Crystal	Theory	Remark	Static dielectric constant
glassy Hf–Zr–O–N (30.7 at.% Hf, 5 at.% Zr, 50.2 at.% O and 14.1 at.% N)	DFT (r2SCAN)	a learned potential made the glass	23.0
amorphous Pb49Te51 oxide	DFT (r2SCAN)	a learned potential made the glass	22.3
amorphous As39Si17Sb11Se33	DFT (r2SCAN)	a learned potential made the glass	12.1
glassy Ti17Si12.6Y4.4O65.9	DFT (r2SCAN)	a learned potential made the glass	14.6
glassy Si21.9P7.5Al3.3O67.4	DFT (r2SCAN)	a learned potential made the glass	4.19
amorphous Si52Y33Al9La6 oxide	DFT (r2SCAN)	a learned potential made the glass	9.26
glassy Nb17.6Ti9.1Ge3.6O69.6	DFT (r2SCAN)	a learned potential made the glass	22.3
glassy Sn15.9Ga11In5.7Zn5.3O62.1	DFT (r2SCAN)	a learned potential made the glass	14.1
glassy Ta16.6Al11.4Si4.5O67.5	DFT (r2SCAN)	a learned potential made the glass	10.7
glassy Ta16.5Si3.1Te11O69.4	DFT (r2SCAN)	a learned potential made the glass	16.9
a-C$_{45}$Si$_{39}$B$_{16}$ (mass density 2.474 g cm⁻³)	DFT (r2SCAN)	a learned potential made the glass	11.6
glassy Ta16.7Y16.7O66.7	DFT (r2SCAN)	a learned potential made the glass	20.2
glassy Si–B–O–N (32.4 at.% Si, 8.6 at.% B, 21.2 at.% O and 37.7 at.% N)	DFT (r2SCAN)	a learned potential made the glass	6.66
glassy GaGeTeS (atomic ratio Ga:Ge:Te:S = 16:18:35:31)	DFT (r2SCAN)	a learned potential made the glass	17.6
glassy Al–Si–B–O–N (18.8 at.% Al, 16.3 at.% Si, 6.7 at.% B, 32.6 at.% O and 25.6 at.% N)	DFT (r2SCAN)	a learned potential made the glass	7.56
glassy GeTeSe (atomic ratio Ge:Te:Se = 37:13:50)	DFT (r2SCAN)	a learned potential made the glass	12.7